Q: What does rev-vdW-DF2 give for an adlayer of atomic H on Si-terminated TaSi2(10-12) (1.53 nm² cell)?
A: The Φ at 7.9 adsorbates per nm² is 4.56 eV, the Δq_Bader per adsorbate (mean, negative for electron gain) at 7.9 nm⁻² is -0.58 e, the Φ at 9.8 adsorbates per nm² is 4.63 eV, the Δq_Bader per adsorbate (mean, negative for electron gain) at 9.8 nm⁻² is -0.57 e, the Φ at 13.8 adsorbates per nm² is 4.70 eV and the Δq_Bader per adsorbate (mean, negative for electron gain) at 13.8 nm⁻² is -0.56 e.

Q: What does r²SCAN+rVV10 give for Ir on Fe(100) in pseudomorphic registry (3 monolayers)?
A: The WF is 5.67 eV, the shortest interfacial bond length to substrate Fe is 2.56 Å, the Bader charge per atom in the first layer is -0.46 e, the layer-resolved Hirshfeld spin moment per atom of the top layer, absolute value is 0.17 μB and the top-layer ε_d relative to E_F is -1.98 eV.

Q: What does rev-vdW-DF2 give for an adsorbed layer of AlF on Al-terminated Al₃Ti(110) (1.4 nm² cell)?
A: The Φ at 0.7 adsorbates per nm² is 4.59 eV, the Δq_Bader per adsorbate (mean, negative for electron gain) at 0.7 nm⁻² is -0.21 e, the Φ at 2.1 adsorbates per nm² is 4.92 eV, the Δq_Bader per adsorbate (mean, negative for electron gain) at 2.1 nm⁻² is -0.11 e, the Φ at 6.4 adsorbates per nm² is 5.23 eV and the Δq_Bader per adsorbate (mean, negative for electron gain) at 6.4 nm⁻² is -0.14 e.

Q: What does rev-vdW-DF2 give for an acetylacetonate (acac) adlayer on Ni(111) (0.85 nm² cell, acac: acetylacetonate)?
A: The Φ at 1.2 adsorbates per nm² is 4.29 eV, the Δq_Bader per adsorbate (mean, negative for electron gain) at 1.2 nm⁻² is -0.93 e, the Φ at 2.4 adsorbates per nm² is 4.07 eV, the Δq_Bader per adsorbate (mean, negative for electron gain) at 2.4 nm⁻² is -0.88 e, the Φ at 3.5 adsorbates per nm² is 3.17 eV and the Δq_Bader per adsorbate (mean, negative for electron gain) at 3.5 nm⁻² is -0.80 e.